Simulation summary

With constrained RPA (on r2SCAN's bands without spin), we obtain for orthorhombic Ca2BiCrO6 (Cmc21) (bands: r2scan) a repulsion U in the frontier d bands by constrained RPA of 3.8 eV, a Hund's coupling J in the frontier d bands by constrained RPA of 0.39 eV, a ratio U/W of the frontier d bands by constrained RPA of 19.69 and a ratio of the cost of moving an electron between two ions to its orbitals' spread by hopping of 14.83.